Simulation summary

monoclinic V2MnCsO7 (#13) / PBE+U / ΔH_f -2.28 eV/atom
trigonal GaInSb2 (#156) / LAK / ΔH_f -0.28 eV/atom
monoclinic TiHf2N3 (#12), C2/m site ordering / PET-OMAD-S (machine-learned potential) / ΔH_f -1.93 eV/atom
tetragonal Pt12FeMn3 (#123) / PET-OMat-S (machine-learned potential) / ΔH_f -0.33 eV/atom
monoclinic Al8P3As5 (#3) / MACE-MPA-0+D3(BJ) (machine-learned potential) / ΔH_f -0.48 eV/atom
Cs2AgSbBr6 double perovskite (Fm-3m) / DFT (PBE) / ΔH_f -1.18 eV/atom
RuSi (F-43m) / DFT (PBEsol) (remark: doubtful: it includes the strain energy of another functional's geometry) / ΔH_f 0.43 eV/atom [lab value: RuSi (phase not stated): formation enthalpy = -67 kJ/mol (298 K)]
rhombohedral HfTi2BaO6 (#155) / SevenNet-0 (machine-learned potential) / ΔH_f -2.92 eV/atom